amorphous gallium zinc oxide with an atomic Ga:Zn ratio of 1:1, Ga atom (bonded to 4 O; 3.86 Å from the defect) at an O vacancy holding two H (charge 0; as two H on metals; the missing O was bonded to 2 Ga and 1 Zn; nearest metals Ga at 1.8 Å, Zn at 2.0 Å, Zn at 3.0 Å, Zn at 3.1 Å and Ga at 3.2 Å); DFT-r2SCAN (remark: not checked against measurements; a learned potential made the glass; includes a lasting rearrangement of the glass; with the core hole its sign may differ); Ga 1s binding energy shift without final-state effects, relative to the Ga average in the defect-free film -0.02 eV; Ga 1s binding energy shift in the initial-state approximation, relative to the same atom without the defect -0.06 eV